Calculated properties

DFT-PBE predicts that Li8O6Rh (space group P63cm) has a formation enthalpy of -1.6 eV atom⁻¹.
revPBE predicts that GeSiO4 (space group Cmmm) has a computed VBM–CBM gap of 3.2 eV.
WC gives ordered Hf0.5Zr0.5Se2 (space group P-4m2) a computed VBM–CBM gap of 0.2 eV.
PET-OMat-S (machine-learned potential) gives LaLiP2Pb (space group Pmmm) a formation enthalpy of -0.7 eV atom⁻¹.
DFT-PBEsol predicts that C2SiTaZr2 (space group P3m1) has a volume of 14 Å^3/atom.
PBE+D3(BJ) gives tin tetrachloride (SnCl4) (space group P2/c) a formation enthalpy of -1.0 eV atom⁻¹.
GW (G0W0 from PBE) gives Cd3STe2 (space group P3m1) a computed minimum direct energy gap of 0.769 eV.
SCAN predicts that ordered Zr0.5Ti0.5C (space group Pmmn) (remark: doubtful: it includes the strain energy of another functional's geometry) has a formation enthalpy of -0.8 eV atom⁻¹.
DFT-HSE06 predicts that In2O5Sr2 (space group Ima2) (on the lattice of Ba2In2O5) has a computed VBM–CBM gap of 2.1 eV.
DFT-PBE predicts that NbO9Sr3Ti2 (space group P4/mmm) (-4.5% biaxial strain in the (001) plane) has a volume of 12 Å^3/atom.
rigid-ion Morse (force field) predicts that cubic strontium stannate has a polycrystalline shear modulus in the Voigt-Reuss-Hill approximation of 92.97 GPa, a modulus of elasticity (Hill average) of 232.5 GPa, an elastic stiffness c11 of 288.4 GPa, an elastic stiffness c12 of 88.64 GPa, an elastic stiffness c44 of 88.63 GPa and a ν_VRH of 0.250.
DFT-r2SCAN predicts that F4In2Mn (space group I4/mmm) has a volume of 17 Å^3/atom.